Calculations on MgZnO₂:Hf (space group Pmc2₁) with Hf substituting 12.5% of Zn, [Hf_Zn] = 2.6×10²¹ cm⁻³ (non-SOC calculation, ordered alloy host at its undoped r2SCAN lattice constants, periodic neutral impurity array) with TASK on r²SCAN geometries (remark: not checked against measurements; the host is distorted throughout the cell) yield a theoretical center of gravity of the in-gap impurity band relative to the valence-band maximum of 2.88 eV, a theoretical E_bottom(in-gap impurity band) − E_V of 2.43 eV, a theoretical high-energy edge of the impurity band in the forbidden gap, measured from the top of the valence band of 3.06 eV, an electron occupancy of the impurity band in the bandgap of 100 %, an in-gap IB weight on Hf of 2 % and a contribution of the atoms neighboring Hf to the in-gap impurity band of 1 %.

With HSE06 on r²SCAN geometries, we obtain for S-doped 3C-SiC (F-43m) with 3.12% of the Si sites substituted (1.5×10²¹ cm⁻³) (neutral dopants in a periodic supercell, lattice constants fixed at the undoped r2SCAN values, 3m site symmetry, without SOC) (remark: not checked against measurements) a theoretical center of gravity of the in-gap impurity band relative to the valence-band maximum of 1.41 eV, a theoretical E_bottom(in-gap impurity band) − E_V of 1.06 eV, a theoretical high-energy edge of the impurity band in the forbidden gap, measured from the top of the valence band of 1.51 eV, an electron occupancy of the impurity band in the bandgap of 100 %, an in-gap IB weight on S of 24 % and a contribution of the atoms neighboring S to the in-gap impurity band of 38 %.

Calculations on iodine-doped 2H-MoS₂ (P63/mmc) at a doping concentration of 2.3×10²¹ cm⁻³ (6.25% of S sites) (layered bulk, neutral dopants in a periodic supercell, undoped r2SCAN+rVV10 lattice parameters, without SOC) with HSE06 on r²SCAN+rVV10 geometries (remark: not checked against measurements) yield a theoretical center of gravity of the in-gap impurity band relative to the valence-band maximum of 1.36 eV, a theoretical E_bottom(in-gap impurity band) − E_V of 0.81 eV, a theoretical high-energy edge of the impurity band in the forbidden gap, measured from the top of the valence band of 1.97 eV, an electron occupancy of the impurity band in the bandgap of 37 %, an in-gap IB weight on I of 12 % and a contribution of the atoms neighboring I to the in-gap impurity band of 66 %.

Calculations on cerium-doped rutile GeO₂ (P42/mnm), 2.08% Ge-site substitution, 7.5×10²⁰ cm⁻³ (q = 0 dopants in a periodic supercell, undoped-host r2SCAN lattice parameters, site symmetry D_2h, scalar-relativistic) with TASK on r²SCAN geometries (remark: not checked against measurements; another form is close in energy, and other methods may prefer it) yield a theoretical center of gravity of the in-gap impurity band relative to the valence-band maximum of 3.05 eV, a theoretical E_bottom(in-gap impurity band) − E_V of 2.84 eV, a theoretical high-energy edge of the impurity band in the forbidden gap, measured from the top of the valence band of 3.19 eV, an electron occupancy of the impurity band in the bandgap of 0.0 %, an in-gap IB weight on Ce of 98 % and a contribution of the atoms neighboring Ce to the in-gap impurity band of 2 %.

Calculations on ZnO:P (P63mc, [P] = 1.2×10²¹ cm⁻³, 2.78% of Zn sites) (periodic array of neutral dopants, undoped r2SCAN lattice, site symmetry m, no SOC) with LAK on r²SCAN geometries (remark: not checked against measurements; another form is close in energy, and other methods may prefer it) yield a theoretical center of gravity of the in-gap impurity band relative to the valence-band maximum of 0.49 eV, a theoretical E_bottom(in-gap impurity band) − E_V of 0.29 eV, a theoretical high-energy edge of the impurity band in the forbidden gap, measured from the top of the valence band of 0.57 eV, an electron occupancy of the impurity band in the bandgap of 100 %, an in-gap IB weight on P of 19 % and a contribution of the atoms neighboring P to the in-gap impurity band of 57 %.

Calculations on Ge (Fd-3m) substitutionally doped with 1.4×10²¹ cm⁻³ S (3.12 at.%) (periodic charge-neutral doping, pristine r2SCAN lattice constants, SOC not included, using the L-valley conduction band edge) with LAK on r²SCAN geometries (remark: not checked against measurements; its carriers are neither clearly free nor bound) yield a theoretical center of gravity of the in-gap impurity band relative to the valence-band maximum of 0.82 eV, a theoretical E_bottom(in-gap impurity band) − E_V of 0.13 eV, a theoretical high-energy edge of the impurity band in the forbidden gap, measured from the top of the valence band of 1.08 eV, an electron occupancy of the impurity band in the bandgap of 95 %, an in-gap IB weight on S of 12 % and a contribution of the atoms neighboring S to the in-gap impurity band of 40 %.

Calculations on InGaZnO₄ (space group R3m) with 1.56% Se substitution on the O sublattice (7.7×10²⁰ cm⁻³) (layered host with Ga and Zn in separate planes, neutral periodic dopants, site surrounded by 1 Ga and 3 Zn, undoped r2SCAN lattice kept, Wyckoff site symmetry 3m, no SOC) with TASK on r²SCAN geometries (remark: not checked against measurements; another form is close in energy, and other methods may prefer it; the valence band edge is ill-defined) yield a theoretical center of gravity of the in-gap impurity band relative to the valence-band maximum of 0.31 eV, a theoretical E_bottom(in-gap impurity band) − E_V of 0.14 eV, a theoretical high-energy edge of the impurity band in the forbidden gap, measured from the top of the valence band of 0.43 eV, an electron occupancy of the impurity band in the bandgap of 100 %, an in-gap IB weight on Se of 32 % and a contribution of the atoms neighboring Se to the in-gap impurity band of 18 %.